Crystal, Space group, Method, Bulk modulus [GPa]
Ag4AlIn3Te8, "C2, #5", PET-OMat-S (machine-learned potential), 37
Be3Cu, "C2/m, #12", PET-OMAD-S (machine-learned potential), 129